Computed values

With HSE06, we obtain for Bi on Si's site next to interstitial Ni in diamond cubic Si (Fd-3m) (net spin 0 μB at charge +1 and 1 μB at charge 0) (remark: the pair isn't bound at some charges; such values missed their lab check) a FWHM at 0 K of the luminescence from electron capture by a centre of charge +1 of 0.05 eV and a FWHM at 0 K of the luminescence from hole capture by a centre of charge 0 of 0.06 eV.
With HISS, we obtain for N at an interstitial site ($\mathrm{N_{i}}$) in monoclinic ZrO$_2$ (P2$_1$/c) (net spin moment: 0 μB for charge +3, 1 μB for charge +2) (remark: such values missed their lab check) a FWHM at 0 K of the luminescence from electron capture by a centre of charge +3 of 0.68 eV.
Calculations on N-site C paired with the Al vacancy (CN–VAl) in AlN (net spin moment: 1 μB for charge -1, 0 μB for charge -2) with r2SCAN (remark: one charge is never the lowest (negative U); such values missed their lab check) yield a FWHM at 0 K of the luminescence from electron capture by a centre of charge -1 of 0.49 eV and a FWHM at 0 K of the luminescence from hole capture by a centre of charge -2 of 0.42 eV.
With r2SCAN, we obtain for Hf-site W paired with the O vacancy (WHf–VO) in baddeleyite-type HfO$_2$ (4-fold Hf-coordinated O site, mean distance 2.20 Å, total magnetic moment 1 μB for q = +1 and 2 μB for q = 0) (remark: the host also self-traps holes; such values missed their lab check) a FWHM at 0 K of the luminescence from hole capture by a centre of charge 0 of 0.47 eV.